## (010) orthorhombic lithium aluminum selenide LiAlSe2 surface (Pna2_1, no. 33), thickness t = 8.3 Å
optB88-vdW results
ionisation energy: 6.2 eV

## hexagonal lithium gold carbide LiAuC2 (P-6m2, no. 187), Cd_Au defect, sublattice concentration 1/12
GGA-PBEsol results
energy of substitution: 0.3 eV

## (10-10) hexagonal Y-Ga-Sn compound Y6GaSn2 surface (P-62m, no. 189), thickness t = 14.2 Å
r²SCAN results
specific surface energy: 1.0 J/m2

## Ga2Al2PAs3 (Fmm2), neutral Al vacancy, 40-atom cell, from the pure elements
r²SCAN results
energy of formation: 4.8 eV

## (100) monoclinic indium gallium arsenide InGa2As3 surface (C2, no. 5), thickness t = 6.1 Å
r²SCAN results
electron affinity χ: 4.5 eV

## SnFBr (P21/m), Cl substituting for F, 1 in 12
r2SCAN+rVV10 results
energy of substitution: 2.3 eV

## rhombohedral CuGaSi2O6 (R3, no. 146), Ga_Si^0 defect (site 2 of 2), 40-atom host supercell, chemical potentials taken from the elemental phases
MS-PBEl results
remark: doubtful: it includes the strain energy of another functional's geometry
energy of formation: 1.9 eV

## hexagonal chromium tin oxide CrSnO2 (P6_3/mmc, no. 194), Sn_Cr^0 defect, 32-atom simulation cell
HSE results
electronic density of states near the Fermi level (within about 0.4 eV): 0.100 states/eV per atom
spin polarization P close to the Fermi level: 2.37 %
M_tot per cell: 20.88 μB
largest local magnetic moment (spin contribution): 2.657 μB

## Pt3Si (Pnma), Zn substituting for Pt (site 2 of 2), 1 in 24
r2SCAN+rVV10 results
remark: doubtful: it includes the strain energy of another functional's geometry
energy of substitution: 0.4 eV

## SnGeS2Se2 (P21/m), sheet, 2 layers
r2SCAN+rVV10 results
⟨d_NN⟩: 2.508 Å
distance between the outermost atomic planes: 8.933 Å
mean spacing of neighbouring layers: 5.915 Å

## tetragonal Mg-Hf-Zr-Rh compound Mg2HfZrRh4 (P4/mmm, no. 123), V_Rh^0 defect, 32-atom simulation cell
HSE results
electronic density of states near the Fermi level (within about 0.4 eV): 0.296 states/eV per atom

## tetragonal Zr-Pt-Pd compound Zr6PtPd (I4/mmm, no. 139)
r²SCAN results
formation energy from the elements: -0.5 eV atom⁻¹